DFT results

AM05 predicts that AsIn6P2Sb3 [Pmm2] (remark: doubtful: it includes the strain energy of another functional's geometry) has an energy of mixing from In3PAs2 and In3PSb2 in the Pmm2 structure of 13.14 meV/atom.